With r²SCAN ΔSCF, we obtain for a Ta atom (bonded to 5 N at 2.05 to 2.18 Å; 2.2 Å from the defect's centre; in the electrode's outer plane) at an O vacancy (2.0 Å into the amorphous Al2O3 from the electrode's outer plane) in a stack of amorphous Al2O3 between TaN(001) electrodes with 4.8 more O per nm² (remark: atoms' shifts narrowly missed their lab check; one small model of the interface; the stack has a lower, rebuilt form; includes a wider rearrangement of the stack) a ΔBE (Ta 4f, same atom, with defect minus without) of -0.28 eV. With HSE06 ΔSCF on r²SCAN geometries, we obtain for the Si_Hf–Ta_Hf complex in m-HfO2 (charge -1, atom: Ta with 7 O at 1.98 to 2.25 Å, part of the defect) (remark: such values missed their lab check, which had only other elements; the frozen core may make Ta's shifts 10 to 20% too large) a Ta 4f core-level shift with respect to Ta_Hf in the +1 charge state of -1.61 eV. With PBEsol ΔSCF on r²SCAN geometries, we obtain for Ta on Hf's site next to a vacancy of O in HfZrO4 (Pc) (polar orthorhombic phase, Hf and Zr in alternate (001) planes, charge +3, on the O site with 2 Hf at 2.13 to 2.25 Å and 2 Zr at 2.13 to 2.26 Å, atom: Ta with 6 O at 1.90 to 2.18 Å, part of the defect) (remark: such values missed their lab check, which had only other elements; the frozen core may make Ta's shifts 10 to 20% too large) a Ta 4f core-level shift with respect to Ta_Hf in the +1 charge state of -0.05 eV. Calculations on the Ta_Zr–V_Zr complex in monoclinic ZrO2 (charge -3, atom: Ta with 7 O at 1.84 to 2.35 Å, part of the defect) with r²SCAN ΔSCF (remark: such values missed their lab check, which had only other elements; the frozen core may make Ta's shifts 10 to 20% too large) yield a Ta 4f core-level shift with respect to Ta_Zr in the +1 charge state of -1.06 eV, a Ta 4f initial-state CLS vs. Ta_Zr (q = +1) of -1.12 eV and a core-hole screening contribution to the Ta 4f binding-energy shift with respect to substitutional Ta_Zr with charge +1 of 0.06 eV.